Computed values

Crystal; Case; Method; Remark; Trap depth E_c − E_t (1−/1+) [eV]
fluorine incorporated in place of oxygen in a low-density amorphous InGaZnO4 network (mass density 4.75 g/cm³); at an O site originally bonded to Ga at 1.83 Å, In at 2.10 Å, In at 2.21 Å; HSE06; "a learned potential made the glass; not checked against measurements; one site in one model; includes a lasting rearrangement of the glass"; -0.23